Simulation summary

Within GGA-PBEsol, the (11-24) surface of HfZrBe4 [P6/mmm] is found to have a work function φ of 3.89 eV. cubic ReO₃(100) surface was studied in r²SCAN, where its work function φ equals 5.91 eV. Measurements on ReO3 (Pm-3m) find a work function of 6.75 eV (polycrystalline thin film). Within r²SCAN, the (001) surface of IrSiS [P21/c] is found to have a work function φ of 5.26 eV. V₂Cr₂SiB₆(010) surface [Cmmm] (without spin polarization) was studied in r²SCAN, where its work function φ equals 4.82 eV. Fe₅AlSi₄(110) surface [P4/mmm] (without spin polarization) was studied in r²SCAN, where its work function φ equals 4.89 eV. Zr₃Nb₂Ge₃(10-12) surface [P6₃/mcm] was studied in r²SCAN, where its work function φ equals 3.96 eV. TaW₂Si₆(109) surface [I4/mmm] was studied in r²SCAN, where its work function φ equals 4.41 eV. Sc₂SiBSe(11-24) surface [P-6m2] was studied in r²SCAN, where its work function φ equals 3.63 eV. Within r²SCAN, BaMg₃Ag₂(21-30) surface [P6/mmm] is found to have a work function φ of 2.96 eV. Sc₂AlSi₂(211) surface [P4/mbm] was studied in GGA-PBEsol, where its work function φ equals 4.14 eV. Sc₃AsSe₂(010) surface [Immm] was studied in r²SCAN, where its work function φ equals 3.11 eV. Within r²SCAN, A15 Mo₃Ir(211) surface is found to have a work function φ of 4.53 eV. C15 LaMg₂(331) surface [Fd-3m] was studied in r²SCAN, where its work function φ equals 3.16 eV. Li₃Cd(110) surface [Pm-3m] was studied in r²SCAN, where its work function φ equals 2.63 eV. Within r²SCAN+D4, Pt₂Te(010) surface [Cmcm] is found to have a work function φ of 3.86 eV. Within r²SCAN+rVV10, AgTe₃(10-11) surface [R-3m] is found to have a work function φ of 4.57 eV.